Task: estimate the r2SCAN+rVV10 result for barium and niobium co-doped tetragonal-phase HfO<sub>2</sub> (P42/nmc), at 3.12% and 6.25% of cation sites, respectively (relaxed lattice parameters and positions (zero stress), one Hf<sub>29</sub>Nb<sub>2</sub>BaO<sub>64</sub> SQS, no configurational averaging) (remark: the tetragonal cell is distorted, and is tetragonal only on average).
Answer: mass density ρ 10.104 g/cc and effective polar phonon frequency 252 1/cm

Task: estimate the ωB97M(2)//PBE0-D3(BJ) result for the gas-phase reaction SnH3(OMe) → SnH2(OMe) + H.
Answer: bond dissociation enthalpy at 298 K 311.9 kJ/mol

Task: estimate the harmonic transition-state theory on RPBE//rev-vdW-DF2 result for the reaction Al(dmap)Cl2* → AlCl2* + dmap* on Al-terminated θ-CuAl2(001) (dmap: 1-dimethylamino-2-propoxide).
Answer: log10 of the rate constant of the forward reaction in s⁻¹ at 200 °C -0.9, log10 of the rate constant of the forward reaction in s⁻¹ at 300 °C 1.7, log10 of the rate constant of the forward reaction in s⁻¹ at 400 °C 3.5, log₁₀(k_−1/s⁻¹), reverse step, per site with θ = 1 for each reacting adsorbate, T = 300 °C 3.2 and common logarithm of the reaction probability per molecule striking the surface from the gas at 300 °C -12.7

Task: estimate the optB88-vdW//rev-vdW-DF2 result for CH3CC adsorbed on Si-terminated tetragonal MoSi2(112) (remark: the same calculation in rev-vdW-DF2 missed its lab check; the surface itself rearranges).
Answer: formation energy with CH<sub>4</sub>(g) and H<sub>2</sub>(g) as reference states 2.90 eV

Q: What does rev-vdW-DF2 give for the δ-Ni<sub>2</sub>Si(100) slab in which one Si atom 3.1 Å below the Ni-terminated surface is replaced by Br (unit cell with b < a < c) (remark: this method missed its lab check on pure metals; the clean slab may be magnetic)?
A: The reaction energy for substituting Br for Si, consuming HBr(g) and yielding ½ H<sub>2</sub>(g) and Si(s) is 4.07 eV.

Q: What does DFT (r2SCAN) give for an O atom (bonded to 1 In, 1 Ga and 1 Zn; 3.82 Å from the defect) at interstitial H (charge +1; as a hydroxyl; nearest metals Zn at 2.4 Å, In at 2.6 Å, Ga at 2.6 Å, In at 2.8 Å and In at 2.9 Å) in amorphous InGaZnO4 (cooled at 270 K/ps) (remark: such values missed their lab check; a learned potential made the glass)?
A: The nuclear quadrupole coupling constant C_Q of ¹⁷O is -5.23 MHz and the quadrupole asymmetry parameter η is 0.86.

Task: estimate the transition-state theory with Eckart tunneling on PBE0-D3(BJ)//ωB97X-D3(BJ) result for the gas-phase ligand exchange Si(CH3)3(N(CH3)2) + AlCl3 → SiCl(CH3)3 + Al(N(CH3)2)Cl2 (remark: not checked against measurements; overstated, as the saddle lies below the reactants; the pair may be trapped as a complex).
Answer: log10 of the high-pressure-limit rate constant (cm³ molecule⁻¹ s⁻¹) at 100 °C -14.8, log10 of the high-pressure-limit rate constant (cm³ molecule⁻¹ s⁻¹) at 200 °C -15.2, log10 of the high-pressure-limit rate constant (cm³ molecule⁻¹ s⁻¹) at 300 °C -15.4 and log10 of the high-pressure-limit rate constant (cm³ molecule⁻¹ s⁻¹) at 400 °C -15.5

Q: What does transition-state theory on HSE06-D3(BJ)//r2SCAN+rVV10 give for the reaction O-H* + HfCp2Me2 → O-Hf(C5H5)2Me* + CH4 (HfCp2Me2 = bis(cyclopentadienyl)dimethylhafnium) at a full inhibitor layer of butylphosphonic acid (bound by BuPO3H2 + OH* → PC4H10O3* + H2O; 3.4 per nm²) on amorphous SiO<sub>2</sub> film surface with an areal OH density of 4.1/nm² (1.45 nm² slab cell, gas phase at 10 Pa) (remark: not checked against measurements; from a constrained structure, not a true saddle; one patch of a glass that a learned potential made; the slab has a lower form; with estimated vibrations)?
A: The log10 of the first-order rate constant for reaction of the adsorbed species, in s⁻¹, at 250 °C is -21.8.

Task: estimate the PBE0-D3(BJ)//ωB97X-D3(BJ) result for the gas-phase dissociative electron attachment e⁻ + Rh(EtCp)(C2H4) → Rh(C2H4)⁻ + EtCp (remark: not checked against measurements).
Answer: thermochemical threshold at 0 K 2.70 eV

Q: What does rev-vdW-DF2 give for an ordered monolayer of the phosphonic acid C12H27O3P (R-PO(OH)2 → RPO3H* + ½ H2, R = dodecyl) on clean Ta(110) single-crystal surface (Γ = 4.35 molecules nm⁻², 1/cell) (remark: not checked against measurements)?
A: The monolayer formation energy per molecule from the uncoated substrate and the vapor (negative values favorable) is -3.96 eV, the energy change per unit area on reaction of the gas with the uncoated surface (negative if energy is released) is -17.2 eV/nm² and the bare-surface work function Φ<sub>0</sub> is 5.04 eV.

Q: What does rev-vdW-DF2 give for the band of the antisymmetric Hf-O stretch of O bonded to three Hf (mixed with the antisymmetric Hf-O stretch of O bonded to two Hf; skeletal bend at Hf bonded to seven O; one mode per cell) at the reacting site before the step (O)2HfCl2* + H2O → (O)2HfCl(OH)* + HCl (earlier: HfCl4 binds at O-H and loses Cl as HCl, then the grafted group loses Cl as HCl to another O-H) on hydroxylated monoclinic HfO<sub>2</sub>(-111) with terminal and bridging OH densities of 2.3 and 2.3 nm⁻² respectively (in-plane cell area of 1.3 nm²) (remark: not checked against measurements; less sure, as it couples to atoms that were held)?
A: The out-of-plane IR intensity per cell is 19 km/mol.

Q: What does r2SCAN+rVV10 on rescaled rev-vdW-DF2 geometries give for Cl in place of one Pd atom 4.5 Å below the Pd(111) surface (remark: the same calculation in rev-vdW-DF2 missed its lab check on pure metals)?
A: The reaction energy for substituting Cl for Pd, consuming HCl(g) and yielding ½ H<sub>2</sub>(g) and Pd(s) is 2.12 eV.